Calculated properties

A Zn atom (bonded to 4 O; 3.73 Å from the defect) at an O vacancy holding one H (charge -1; as H on metal; the missing O was bonded to 4 Zn; nearest metals Zn at 1.6 Å, Zn at 1.7 Å, Zn at 1.7 Å, Zn at 2.2 Å and Zn at 3.5 Å) in amorphous oxide of Ga and Zn in the atomic ratio 1:5 was studied in LAK on r2SCAN geometries (remark: such values missed their lab check; a learned potential made the glass; metals trap two of the electrons, and in HSE06 such forms are almost never as stable as charge +1), where its quadrupole coupling C_Q of ⁶⁷Zn equals 17.4 MHz.
Within LAK on r2SCAN geometries, a Zn atom (bonded to 4 O; to 5 O without the defect; 3.71 Å from the defect) at an O vacancy (charge +2; the missing O was bonded to 4 Zn; nearest metals Zn at 2.0 Å, Zn at 2.1 Å, Zn at 2.1 Å, Zn at 2.3 Å and Ga at 3.3 Å) in amorphous mixed oxide of indium, gallium and zinc in the atomic proportions 5:1:6 (remark: such values missed their lab check; a learned potential made the glass; the sign means little, as η is near 1) is found to have a quadrupole coupling C_Q of ⁶⁷Zn of 16.1 MHz.
A Zn atom (neighbours O at 1.83, 1.93 and 1.95 Å; nearest metal Zn at 2.93 Å; 2.17 Å from the defect) at an O vacancy (charge +2; the missing O was bonded to 2 Ga and 1 Zn; nearest metals Zn at 2.2 Å, Ga at 2.9 Å, Ga at 3.4 Å, Ga at 3.4 Å and Zn at 3.4 Å) in amorphous oxide of Ga and Zn in the atomic ratio 2:1 was studied in r²SCAN (remark: such values missed their lab check; a learned potential made the glass; includes a lasting rearrangement of the glass), where its quadrupole coupling C_Q of ⁶⁷Zn equals 53.0 MHz and its field-gradient asymmetry η equals 0.31.
A Zn atom (bonded to 4 O; 3.23 Å from the defect) at an O vacancy with one H 2.7 Å away (charge -1; as H on metal; the missing O was bonded to 2 In and 1 Zn; the metals nearest to the vacant site are Zn at 1.7 Å, In at 1.7 Å, In at 2.3 Å, Zn at 3.2 Å and In at 3.3 Å) in low-density non-crystalline InGaZnO4 (mass density 5.53 g/cm³) was studied in r²SCAN (remark: such values missed their lab check; a learned potential made the glass; metals trap two of the electrons, and in HSE06 such forms are almost never as stable as charge +1), where its quadrupole coupling C_Q of ⁶⁷Zn equals -14.6 MHz and its field-gradient asymmetry η equals 0.51.
Within r²SCAN, a Zn atom (bonded to 4 O; 3.07 Å from the defect) at an O vacancy (charge +2; the missing O was bonded to 2 In and 1 Zn; nearest metals Zn at 2.3 Å, In at 2.3 Å, In at 2.5 Å, Zn at 3.0 Å and Zn at 3.1 Å) in amorphous oxide of In and Zn in the atomic ratio 5:1 (remark: such values missed their lab check; a learned potential made the glass) is found to have a quadrupole coupling C_Q of ⁶⁷Zn of -18.6 MHz and a field-gradient asymmetry η of 0.67.
Within r²SCAN, a Zn atom (bonded to 4 O; 2.57 Å from the defect) at interstitial H (charge +1; as a hydroxyl; nearest metals Ga at 2.4 Å, Zn at 2.6 Å, Zn at 2.6 Å, Ga at 2.8 Å and Zn at 3.1 Å) in amorphous mixed oxide of indium, gallium and zinc in the atomic proportions 1:3:6 (remark: such values missed their lab check; a learned potential made the glass) is found to have a quadrupole coupling C_Q of ⁶⁷Zn of 21.9 MHz and a field-gradient asymmetry η of 0.53.
Within LAK on r2SCAN geometries, a Zn atom (bonded to 4 O; 3.50 Å from the defect) at an O vacancy with one H 3.5 Å away (charge -1; as H on metal; the missing O was bonded to 1 In and 3 Zn; the metals nearest to the vacant site are Zn at 1.5 Å, Zn at 2.0 Å, Zn at 2.1 Å, In at 2.1 Å and In at 3.5 Å) in amorphous oxide of In and Zn in the atomic ratio 1:3 (remark: such values missed their lab check; a learned potential made the glass; it may ionize in a larger cell; metals trap two of the electrons, and in HSE06 such forms are almost never as stable as charge +1) is found to have a quadrupole coupling C_Q of ⁶⁷Zn of 28.3 MHz.
Within HSE06 on r2SCAN geometries, a Zn atom (bonded to 4 O; 2.58 Å from the defect) at interstitial H (charge +1; as a hydroxyl; nearest metals Zn at 2.3 Å, Zn at 2.4 Å, Zn at 2.6 Å, Zn at 2.7 Å and Zn at 2.8 Å) in amorphous oxide of In and Zn in the atomic ratio 1:5 (remark: such values missed their lab check; a learned potential made the glass; includes a lasting rearrangement of the glass) is found to have a quadrupole coupling C_Q of ⁶⁷Zn of 18.9 MHz.
A Zn atom (bonded to 4 O; 2.80 Å from the defect) at interstitial H (charge +1; as a hydroxyl; nearest metals Zn at 2.5 Å, Zn at 2.5 Å, Zn at 2.5 Å, Zn at 2.8 Å and Zn at 2.8 Å) in amorphous oxide of Ga and Zn in the atomic ratio 1:2 was studied in r²SCAN (remark: such values missed their lab check; a learned potential made the glass), where its quadrupole coupling C_Q of ⁶⁷Zn equals -15.9 MHz and its field-gradient asymmetry η equals 0.42.
A Zn atom (bonded to 4 O; 2.67 Å from the defect) at interstitial H (charge +1; as a hydroxyl; nearest metals Ga at 2.5 Å, In at 2.6 Å, Zn at 2.7 Å, In at 2.8 Å and Ga at 2.8 Å) in amorphous mixed oxide of indium, gallium and zinc in the atomic proportions 2:3:1 was studied in HSE06 on r2SCAN geometries (remark: such values missed their lab check; a learned potential made the glass), where its quadrupole coupling C_Q of ⁶⁷Zn equals 45.2 MHz.
A Zn atom (bonded to 4 O at 1.98 to 2.18 Å) in amorphous mixed oxide of indium, gallium and zinc in the atomic proportions 1:3:2 (pristine structure from quench run 8) was studied in LAK on r2SCAN geometries (remark: such values missed their lab check; a learned potential made the glass), where its quadrupole coupling C_Q of ⁶⁷Zn equals -14.4 MHz.
A Zn atom (with a share of the trapped electrons; neighbours O at 1.95, 2.07 and 2.10 Å; nearest metal Ga at 2.43 Å; 1.54 Å from the defect) at an O vacancy (charge 0; the missing O was bonded to 1 Ga and 2 Zn; nearest metals Ga at 1.4 Å, Zn at 1.5 Å, Zn at 1.8 Å, Ga at 3.3 Å and Ga at 3.4 Å) in amorphous Ga-Zn oxide (Ga:Zn = 1:1) was studied in HSE06 on r2SCAN geometries (remark: such values missed their lab check; a learned potential made the glass), where its quadrupole coupling C_Q of ⁶⁷Zn equals -25.7 MHz and its field-gradient asymmetry η equals 0.53.
Within HSE06 on r2SCAN geometries, a Zn atom (bonded to 4 O; 2.95 Å from the defect) at interstitial H (charge -1; as H on metal; nearest metals Zn at 1.8 Å, In at 2.0 Å, In at 2.1 Å, Zn at 2.9 Å and Zn at 2.9 Å) in amorphous oxide of In and Zn in the atomic ratio 1:2 (remark: such values missed their lab check; a learned potential made the glass; usually not the lowest form at this charge; includes a lasting rearrangement of the glass; the sign means little, as η is near 1) is found to have a quadrupole coupling C_Q of ⁶⁷Zn of -26.6 MHz.
A Zn atom (bonded to 5 O; to 4 O without the defect; 2.53 Å from the defect) at interstitial H (charge -1; as H on metal; nearest metals Zn at 1.9 Å, In at 1.9 Å, Zn at 2.2 Å, Zn at 2.5 Å and Zn at 3.2 Å) in amorphous In-Ga-Zn oxide (In:Ga:Zn = 1:1:4) was studied in r²SCAN (remark: such values missed their lab check; a learned potential made the glass; usually not the lowest form at this charge; includes a lasting rearrangement of the glass), where its quadrupole coupling C_Q of ⁶⁷Zn equals -29.1 MHz and its field-gradient asymmetry η equals 0.66.
Within HSE06 on r2SCAN geometries, a Zn atom (bonded to 4 O; 2.66 Å from the defect) at an O vacancy holding one H (charge -1; as H on metal; the missing O was bonded to 3 In and 1 Zn; nearest metals In at 1.8 Å, In at 2.3 Å, Zn at 2.7 Å, In at 3.7 Å and In at 3.8 Å) in amorphous oxide of In and Zn in the atomic ratio 2:1 (remark: such values missed their lab check; a learned potential made the glass; it may ionize in a larger cell; metals trap two of the electrons, and in HSE06 such forms are almost never as stable as charge +1) is found to have a quadrupole coupling C_Q of ⁶⁷Zn of 38.8 MHz.
Within r2SCAN with semicore states, a Zn atom (bonded to 4 O at 1.92 to 2.09 Å) in amorphous oxide of In and Zn in the atomic ratio 1:1 (pristine structure from quench run 7) (remark: such values missed their lab check; a learned potential made the glass; the sign means little, as η is near 1) is found to have a quadrupole coupling C_Q of ⁶⁷Zn of -23.5 MHz.
A Zn atom (bonded to 3 O; to 4 O without the defect; 1.68 Å from the defect) at an O vacancy (charge 0; the missing O was bonded to 2 Ga and 1 Zn; nearest metals Ga at 1.6 Å, Zn at 1.7 Å, Ga at 2.2 Å, Ga at 2.6 Å and In at 3.3 Å) in amorphous mixed oxide of indium, gallium and zinc in the atomic proportions 1:4:1 was studied in LAK on r2SCAN geometries (remark: such values missed their lab check; a learned potential made the glass; the sign means little, as η is near 1), where its quadrupole coupling C_Q of ⁶⁷Zn equals 18.2 MHz.
A Zn atom (bonded to 4 O; 3.77 Å from the defect) at interstitial H (charge -1; as H on metal; nearest metals Zn at 1.6 Å, Ga at 1.7 Å, Ga at 3.5 Å, In at 3.5 Å and In at 3.6 Å) in amorphous In-Ga-Zn oxide (In:Ga:Zn = 1:1:2) was studied in HSE06 on r2SCAN geometries (remark: such values missed their lab check; a learned potential made the glass; usually not the lowest form at this charge), where its quadrupole coupling C_Q of ⁶⁷Zn equals 30.5 MHz.
A Zn atom (bonded to 5 O at 2.01 to 2.27 Å) in amorphous In-Ga-Zn oxide (In:Ga:Zn = 5:1:3) (defect-free, quenched sample 6) was studied in LAK on r2SCAN geometries (remark: such values missed their lab check; a learned potential made the glass), where its quadrupole coupling C_Q of ⁶⁷Zn equals 11.4 MHz.
A Zn atom (bonded to 4 O at 1.91 to 2.00 Å) in amorphous mixed oxide of indium, gallium and zinc in the atomic proportions 2:1:2 (pristine structure from quench run 7) was studied in LAK on r2SCAN geometries (remark: such values missed their lab check; a learned potential made the glass), where its quadrupole coupling C_Q of ⁶⁷Zn equals 10.5 MHz.
Within r²SCAN, a Zn atom (neighbours O at 1.95, 1.96 and 2.03 Å; H at 1.63 Å; nearest metal Ga at 2.90 Å; 1.63 Å from the defect) at an O vacancy holding one H (charge -1; as H on metal; the missing O was bonded to 1 In and 2 Zn; nearest metals Zn at 1.8 Å, Zn at 2.0 Å, In at 2.1 Å, In at 3.3 Å and Ga at 3.4 Å) in amorphous mixed oxide of indium, gallium and zinc in the atomic proportions 3:1:2 (remark: such values missed their lab check; a learned potential made the glass; it may ionize in a larger cell; metals trap two of the electrons, and in HSE06 such forms are almost never as stable as charge +1) is found to have a quadrupole coupling C_Q of ⁶⁷Zn of 9.1 MHz and a field-gradient asymmetry η of 0.59.
Within HSE06 on r2SCAN geometries, a Zn atom (bonded to 4 O; 2.49 Å from the defect) at an O vacancy holding two H (charge +2; as one H on metal and a hydroxyl; the missing O was bonded to 2 Ga and 1 Zn; nearest metals Ga at 1.8 Å, Ga at 2.1 Å, Zn at 2.5 Å, Ga at 2.9 Å and Ga at 3.1 Å) in amorphous oxide of Ga and Zn in the atomic ratio 5:1 (remark: such values missed their lab check; a learned potential made the glass) is found to have a quadrupole coupling C_Q of ⁶⁷Zn of 41.6 MHz.
A Zn atom (bonded to 4 O; 2.47 Å from the defect) at interstitial H (charge +1; as a hydroxyl; nearest metals Zn at 2.3 Å, Zn at 2.5 Å, Zn at 2.5 Å, Zn at 2.6 Å and Ga at 2.8 Å) in amorphous In-Ga-Zn oxide (In:Ga:Zn = 2:1:3) was studied in LAK on r2SCAN geometries (remark: such values missed their lab check; a learned potential made the glass), where its quadrupole coupling C_Q of ⁶⁷Zn equals -25.3 MHz.
A Zn atom (bonded to 4 O at 1.91 to 2.12 Å) in amorphous mixed oxide of indium, gallium and zinc in the atomic proportions 1:2:1 (pristine structure from quench run 5) was studied in r2SCAN with semicore states (remark: such values missed their lab check; a learned potential made the glass; the sign means little, as η is near 1), where its quadrupole coupling C_Q of ⁶⁷Zn equals 20.9 MHz.